Computed values

Y3Mg5 (space group I4/mmm); MACE-MPA-0 (machine-learned potential); lowest zone-center optical phonon frequency (negative if imaginary): 81.33 cm^-1
Pb2FeLiO6 (space group I4/m); r2SCAN; atomic volume: 11 Å^3/atom
NbHfCa2Se6 (space group P4/mmm), on the lattice of Sr2HfNbSe6; vdW-DF; mean density of states in a window of roughly ±0.2 eV centred on E_F: 0.345 states/eV per atom
GaY (space group Cmcm); HSE06; mean density of states in a window of roughly ±0.2 eV centred on E_F: 0.624 states/eV per atom; mean carrier speed at the Fermi energy: 3.396 10⁵ m/s
AgCu2O4 (space group Imma), -0.5% biaxial strain in the (010) plane; PET-OMat-S (machine-learned potential); atomic volume: 13 Å^3/atom
InCdAgSe3 (space group Cc); PBEsol; E_f: -0.4 eV atom⁻¹
Mg4La4BiAs3O2 (space group Amm2); optB86b-vdW (remark: doubtful: it includes the strain energy of another functional's geometry); E_f: -1.5 eV atom⁻¹
carbon ditelluride (space group Cmce), at 4 GPa; r²SCAN+D3(BJ); incompressibility: 20 GPa
Fe3Co4Ni5 (space group P4/mmm); vdW-DF2; mean density of states in a window of roughly ±0.4 eV centred on E_F: 0.858 states/eV per atom; near-E_F spin polarization: -53.36 %; maximum atom-resolved spin moment: 2.858 μ_B
Mo3TaSe6Te2 (space group Cm); vdW-DF-C09; mean density of states in a window of roughly ±0.4 eV centred on E_F: 0.337 states/eV per atom
Hf2PtSe3Te3 (space group Cm), +1.6% uniaxial strain along [100]; HSE06+D3; atomic volume: 27 Å^3/atom
Al4CaBaO8 (space group Pm), -1.5% biaxial strain in the (100) plane; HSE06; atomic volume: 11 Å^3/atom
CuCoLa2Ge2 (space group P-6m2); PBEsol+DMFT; largest screened d-shell local moment in the paramagnetic phase: 0.351 μ_B; largest equal-time local magnetic moment of any d shell: 1.494 μ_B; quasiparticle mass enhancement: 1.258
ZnNiY2O6 (space group C2/m); HSE06; calculated bandgap: 2.4 eV
Sr3ZnS4 (space group P4/mmm); r2SCAN; calculated direct band gap: 1.929 eV
CH6BF4N3 (space group R3m), at 4 GPa; r²SCAN+D3(BJ); directional harmonic mean hole mass ⟨1/m_h*⟩⁻¹: 2.784 m₀
Rh10WCr (space group Cm); PBEsol; E_f: -0.1 eV atom⁻¹
Bi2NbTaP2 (space group Pm); PBEsol (remark: without LO-TO splitting); ω_max(Γ): 388 cm^-1
ordered TaW0.8Mo0.2 (space group P4/mmm), -1.5% uniaxial strain along [110]; PET-MAD-S 1.6 (machine-learned potential); total energy per atom referenced to zero strain: 2.205 meV atom⁻¹; uniaxial tensile stress (negative in compression): -2.677 GPa
CCl2F3I (space group Cmce); HSE06+D3(BJ); calculated direct band gap: 3.329 eV; directional harmonic mean hole mass ⟨1/m_h*⟩⁻¹: 1.348 m₀
Co10VTa5 (space group Immm), +3% biaxial strain in the (001) plane, other dimensions held; PBEsol (remark: doubtful); total energy per atom referenced to zero strain: 36.33 meV atom⁻¹
Mo14NbCu (space group Cmmm); r2SCAN; unit-cell parameter a: 6.309 Å; b-axis lattice constant: 8.914 Å; c lattice constant: 8.892 Å; crystal density: 9.961 g/cm3; mean NN distance: 2.704 Å; minimum first-shell distance around Mo: 2.693 Å
W7Mn2 (space group P-3m1); PBEsol; magnetization M: 0.2 μB/atom
Al4B3P3As4 (space group R3m); r2SCAN; E_f: -0.2 eV atom⁻¹